First-principles data

Crystal & Symmetry & Case & Functional & Remark & Result \\
\hline
CaRh2B2 & Fddd & (010) surface, 6.9 Å film & rMS-RPBEl & doubtful: it includes the strain energy of another functional's geometry & surface energy γ 1.73 J m-2 \\
(11$\bar{2}$0) KCdBiCl$_6$ surface & P312, trigonal & film 10.4 angstroms in thickness & AM05 & - & E$_{vac}$ − E$_{VBM}$ 6.88 eV \\
(001) Ba$_3$Pd$_3$Cu surface & C2/m, monoclinic & film 14.9 angstroms in thickness & DFT-r2SCAN & - & ⟨d$_{NN}$⟩ 2.833 Å; separation of the film's two opposite outermost atomic planes 12.92 Å; shortest nearest-neighbor distance 2.544 Å \\
(100) CaMnFeSi$_2$ surface & I$\bar{4}$m2, tetragonal & film 7.7 angstroms in thickness & HISS & - & density of electronic states g(E) within roughly 0.2 eV on either side of the Fermi level 0.266 states/eV per atom; maximum atom-resolved spin moment 3.997 μ_B \\
TaNb$_5$In$_2$ & I4/mmm, tetragonal & - & DFT-PBEsol & - & bulk elastic modulus 158 GPa \\
Ga5AlAs5Sb & Pm & Pb substituting for Al, 1 in 4 & r2SCAN+rVV10 & - & substitutional energy 2.08 eV \\
Hf2ZrSn2Se10 & P-1 & Sb substituting for Se (next to 1 Hf and 2 Sn), 1 in 20 & rev-vdW-DF2 & doubtful: it includes the strain energy of another functional's geometry & substitutional energy 0.80 eV \\
(11$\bar{2}$0) Ca$_4$Ag$_2$ZnGa surface & R$\bar{3}$m, rhombohedral & film 12.8 angstroms in thickness & DFT-HSE06 & - & computed E$_{gap}$ 0.00 eV \\
In4AlGa7P6As6 & P1 & - & DFT-r2SCAN & - & heat of formation -0.41 eV atom⁻¹ \\
(100) V$_3$Mo$_8$ surface & C2/m, monoclinic & film 14.1 angstroms in thickness & DFT (LDA) & - & workfunction 4.59 eV \\
SrCa$_3$Ru$_2$Ga$_2$ & Cm, monoclinic & - & DFT-r2SCAN & - & average distance between Sr and its 6 nearest neighbours 3.222 Å; average distance between Ca and its 6 nearest neighbours 3.103 Å \\
W$_2$V$_2$S$_5$Se$_3$ & P3m1, trigonal & - & HSE06+D3(BJ) & - & density of electronic states g(E) within roughly 0.4 eV on either side of the Fermi level 0.049 states/eV per atom; spin polarization near E$_F$ 44.67 %; maximum atom-resolved spin moment 1.127 μ_B \\
Ti$_4$Pt$_3$NiGe$_4$ & Amm2, orthorhombic & As dopant on a Ge site (AsGe) (next to 4 Pt), 1 of 8 replaced & SOGGA11 & - & computed largest spacing between adjacent energy levels near the Fermi level 0.714 eV; computed energy gap between occupied and unoccupied states 0.000 eV \\
V2ZnN & P63/mmc & - & DFT-r2SCAN & - & lattice parameter a 2.869 Å; lattice parameter c 12.92 Å; volumetric mass density 6.536 g/cm3; ⟨d$_{NN}$⟩ 2.161 Å; shortest nearest-neighbor distance 1.975 Å \\
(100) NaCuZrTe$_3$ surface & Pnma, orthorhombic & film 22.1 angstroms in thickness & HISS & - & computed lowest direct bandgap 0.756 eV \\
Zr6Al2P & P-62m & - & DFT-HSE06 & doubtful: it includes the strain energy of another functional's geometry & heat of formation -0.71 eV atom⁻¹ \\